Simulation summary

[r2SCAN meta-GGA] Cs2SrPuO6 (Fm-3m), at 300 K: κL = 3.1 W m-1 K-1, kL (no isotope scattering) = 3.1 W m-1 K-1, lattice thermal conductivity at a grain size of 100 nm = 2.3 W m-1 K-1, lattice contribution to the thermal diffusivity = 1.6 mm²/s, isochoric heat capacity per unit volume = 1.95 MJ/(m³ K), heat-capacity-weighted anharmonic linewidth (% of frequency) = 3.9
[r2SCAN+SOC] YZnF5 (C2/c), holes: thermopower S with 1e+18 carriers/cm³ at 300 K = 682 uV/K, thermopower S with 1e+19 carriers/cm³ at 300 K = 484 uV/K, thermopower S with 1e+20 carriers/cm³ at 300 K = 285 uV/K, thermopower S with 1e+21 carriers/cm³ at 300 K = 95 uV/K